[HSE06] nitrogen vacancy (V_N) in the vicinity of the Al2O3/Al0.25Ga0.75N(0001) interface, 1.5 Å into the Al0.25Ga0.75N from interface 1, the Ga face, (0001), of Al0.25Ga0.75N against Al2O3, at a site bonded to 1 Al + 3 Ga (remark: one site in one model; one charge is only metastable; this method missed its lab check): Et − Ev (-1/-2), Al0.25Ga0.75N = 4.29 eV, trap depth below the Al0.25Ga0.75N conduction band edge, -1/-2 transition = -0.58 eV, defect level (-1/-2) above EV of a-Al2O3 = 4.51 eV, trap depth below the conduction band of amorphous Al2O3, -1/-2 transition = 0.92 eV, Et − Ev (-2/-3), Al0.25Ga0.75N = 4.29 eV, trap depth below the Al0.25Ga0.75N conduction band edge, -2/-3 transition = -0.58 eV
[r2SCAN] •N=Si2 center near the Si3N4 interface with polar Al0.25Ga0.75N surfaces, 3.3 Å into the amorphous Si3N4 from interface 1, the metal face, (0001), of Al0.25Ga0.75N against Si3N4 (remark: one site in one model; one charge is only metastable; the glass itself may hold the carrier; the defect moves or rebonds away from this site; the same calculation in HSE06 missed its lab check): Et − Ev (0/-1), Al0.25Ga0.75N = 0.44 eV